Within HISS, Nb substituting for V in MgV2O6 (C2/m) (1 in 12) (remark: doubtful: a label or description may not fit the structure that was computed) is found to have a calculated max. energy gap near E$_F$ of 4.910 eV and a calculated HOMO-LUMO gap of 4.910 eV. SrZrTeO6 (P312) was studied in HISS, where its calculated max. energy gap near E$_F$ equals 5.737 eV and its calculated HOMO-LUMO gap equals 5.737 eV.